Simulation summary

formula & functional & remark & static dielectric constant \\
\hline
amorphous Ga25Si25S28Se22 & r2SCAN meta-GGA & a learned potential made the glass & 11.3 \\